Ti5Sn3 in P6_3/mcm, No. 193, Bi_Sn defect, 1/12 substitution by r2SCAN+SOC → density of electronic states g(E) within roughly 0.4 eV on either side of the Fermi level 0.858 states/eV per atom
Cr2Pd2AgAu3 in Fmmm, No. 69 by r²SCAN → density of electronic states g(E) within roughly 0.4 eV on either side of the Fermi level 0.552 states/eV per atom, spin polarisation near the Fermi level 70.04 %, VRH shear modulus G 46.56 GPa, E_VRH 125.8 GPa, largest on-site spin moment 3.914 μ_B, mixing energy relative to CrPdAu2 and CrPdAg2 in the P4/mmm structure -12.77 meV per atom
In3GaN2As2 in Amm2, No. 38, neutral V_As defect, supercell of 32 atoms by EV93 → density of electronic states g(E) within roughly 0.4 eV on either side of the Fermi level 0.198 states/eV per atom
AgCu3Al6 in P3m1, No. 156, Si_Al defect (site 2 of 6), 1/18 substitution by GGA-PBEsol → density of electronic states g(E) within roughly 0.4 eV on either side of the Fermi level 0.299 states/eV per atom
Mg2MnIr5B2 in P4/mbm, neutral Ir-on-Mn antisite, 40-atom cell by optB88-vdW (remark: not the ground state) → density of electronic states g(E) within roughly 0.4 eV on either side of the Fermi level 0.409 states/eV per atom, spin polarisation near the Fermi level 32.93 %, total spin moment per cell 7.675 μ_B, largest on-site spin moment 2.874 μ_B
Sc2Sn in P4/nmm by GAM → density of electronic states g(E) within roughly 0.4 eV on either side of the Fermi level 1.031 states/eV per atom
La5Sb3Br in P6_3/mcm, No. 193 by GGA-PBEsol → density of electronic states g(E) within roughly 0.4 eV on either side of the Fermi level 0.757 states/eV per atom
CaYAgAl in F-43m, No. 216, neutral V_Ag defect, supercell of 32 atoms by HSE12 → density of electronic states g(E) within roughly 0.4 eV on either side of the Fermi level 0.413 states/eV per atom
Ca2LaCu in P4mm, Au substituting for Cu, 1 in 8 by r²SCAN → density of electronic states g(E) within roughly 0.4 eV on either side of the Fermi level 1.048 states/eV per atom
Ti2Ir3Rh3 in P-6m2, No. 187, vanadium at the Ti position (site 2 of 2), 1/6 substitution by r²SCAN → density of electronic states g(E) within roughly 0.4 eV on either side of the Fermi level 0.751 states/eV per atom
Mn2Co3Ni3 in P4mm, No. 99, neutral N_i defect, supercell of 32 atoms by r²SCAN → density of electronic states g(E) within roughly 0.4 eV on either side of the Fermi level 0.711 states/eV per atom, spin polarisation near the Fermi level -42.92 %, total spin moment per cell 55.9 μ_B, largest on-site spin moment 3.574 μ_B
TiIr4Zn2Ga in P4/mmm, Mg substituting for Ti, 1 in 4 by vdW-DF2 → density of electronic states g(E) within roughly 0.4 eV on either side of the Fermi level 0.332 states/eV per atom